First-principles data

With HSE06, on the structure from r2SCAN+U, we obtain for Fe4O9W (P-1) a high-frequency dielectric constant ε_∞ of 5.99.
Calculations on AlAs4GaGeMg (I-4) with r2SCANh yield a high-frequency dielectric constant ε_∞ of 9.34, a frequency of the softest optical mode at the Brillouin-zone center of 85 1/cm and a wavenumber of the highest vibrational mode at the Brillouin zone center with TO–LO splitting of 364 1/cm.
With r2SCAN+U, we obtain for AlO4V (C2/m) a high-frequency dielectric constant ε_∞ of 4.71, a minimum optical vibrational frequency of 137 1/cm, a wavenumber of the highest vibrational mode at the Brillouin zone center with TO–LO splitting of 1077 1/cm, a highest principal index of refraction of 2.31 and a maximum principal value of the vanadium Born effective charge tensor of 7.18 e.
Calculations on α-AlF3 with r²SCAN yield a high-frequency dielectric constant ε_∞ of 1.93, a frequency of the softest optical mode at the Brillouin-zone center of 119 1/cm and a wavenumber of the highest vibrational mode at the Brillouin zone center with TO–LO splitting of 805 1/cm.
Calculations on CsAlO2 (Cmce) with r2SCAN0 yield a high-frequency dielectric constant ε_∞ of 2.65, a frequency of the softest optical mode at the Brillouin-zone center of 55 1/cm and a wavenumber of the highest vibrational mode at the Brillouin zone center with TO–LO splitting of 968 1/cm.
With r2SCANh, we obtain for beta-NaFeO2-type MgN2Si a high-frequency dielectric constant ε_∞ of 3.97, a frequency of the softest optical mode at the Brillouin-zone center of 226 1/cm and a wavenumber of the highest vibrational mode at the Brillouin zone center with TO–LO splitting of 1051 1/cm.
Calculations on Lu2W3O12 (Pbcn) with r2SCANh yield a high-frequency dielectric constant ε_∞ of 2.66, a frequency of the softest optical mode at the Brillouin-zone center of 31 1/cm and a wavenumber of the highest vibrational mode at the Brillouin zone center with TO–LO splitting of 1041 1/cm.
With r²SCAN, we obtain for HoLiMgN4W (P2_1/c) a high-frequency dielectric constant ε_∞ of 5.17, a frequency of the softest optical mode at the Brillouin-zone center of 42 1/cm, a wavenumber of the highest vibrational mode at the Brillouin zone center with TO–LO splitting of 902 1/cm and a mean infrared-active phonon frequency of 229 1/cm.
Calculations on YTiRuO6 (P2/c) with HSE06 yield a high-frequency dielectric constant ε_∞ of 5.33, a frequency of the softest optical mode at the Brillouin-zone center of 85 1/cm, a wavenumber of the highest vibrational mode at the Brillouin zone center with TO–LO splitting of 782 1/cm, a birefringence Δn at zero frequency of 2.37 and a lowest polar phonon frequency of 89 1/cm.
Calculations on Sr2AlTaN4 (I-4) with HSE06 yield a high-frequency dielectric constant ε_∞ of 4.92, a frequency of the softest optical mode at the Brillouin-zone center of 101 1/cm and a wavenumber of the highest vibrational mode at the Brillouin zone center with TO–LO splitting of 891 1/cm.
Calculations on CdGa18P18S (P1) with r2SCANh yield a high-frequency dielectric constant ε_∞ of 8.76, a frequency of the softest optical mode at the Brillouin-zone center of 71 1/cm and a wavenumber of the highest vibrational mode at the Brillouin zone center with TO–LO splitting of 409 1/cm.
Calculations on Na2O8P2RbSc (P-3m1) with r²SCAN yield a high-frequency dielectric constant ε_∞ of 2.78, a frequency of the softest optical mode at the Brillouin-zone center of -126 1/cm and a wavenumber of the highest vibrational mode at the Brillouin zone center with TO–LO splitting of 1221 1/cm.
With r²SCAN, we obtain for RbSb3Se5 (P2_1/c) a high-frequency dielectric constant ε_∞ of 9.28.
Calculations on BC3N3O5Sr2 (R3) with HSE06 yield a high-frequency dielectric constant ε_∞ of 2.81, a frequency of the softest optical mode at the Brillouin-zone center of 40 1/cm and a wavenumber of the highest vibrational mode at the Brillouin zone center with TO–LO splitting of 1640 1/cm.
Calculations on Ga4S4Sn (Pa-3) with HSEsol yield a high-frequency dielectric constant ε_∞ of 7.33, a frequency of the softest optical mode at the Brillouin-zone center of 56 1/cm and a wavenumber of the highest vibrational mode at the Brillouin zone center with TO–LO splitting of 375 1/cm.
With HSE06, on the structure from r2SCAN+U, we obtain for LaO3V (Pnma) a high-frequency dielectric constant ε_∞ of 5.10.